Calculations on Zn2Mn3O5 (I4/mmm) with DFT (PBEsol) yield an atomic volume of 10 A^3/atom.

With r2SCAN meta-GGA, we obtain for LiLaHfTiO6 (#216) (P = 10 GPa) an atomic volume of 12 A^3/atom.